Computed values

| compound | system | method | remark | shortest O-Cu distance [Å] | Bader charge of the O solute [e] | expansion normal to the boundary, relative to the clean one [Å] |
|---|---|---|---|---|---|---|
| O at the Σ9 (114)[1-10] symmetric tilt grain boundary in fcc Cu | interstitial, 0.92 solute atoms per nm² | r²SCAN | a lower structure may exist | 2.00 | -1.14 | 0.09 |